According to HSE06, the germanium–vacancy complex (Ge(Y)–Vac(O)) in cubic Y2O3 (charge 0, spin 1/2, on the Y site with 6 O at a mean 2.28 Å, about C1 symmetry, nucleus: O with 1 Ge at 1.92 Å and 3 Y at 2.32 to 2.43 Å, 1.92 Å from the atom with the most spin) (remark: this charge is never the stable one) has an isotropic ¹⁷O hyperfine coupling a of -10.7 MHz, an axial ¹⁷O hyperfine coupling b (A∥ = a + 2b) of -7.64 MHz, a quadrupole coupling eQVzz/h of ¹⁷O of -3.10 MHz, a field-gradient asymmetry η of 0.30, a net spin on the atom (in its Voronoi cell) of 0.043 electrons and a net s spin on the atom (in its PAW sphere) of 0.001 electrons.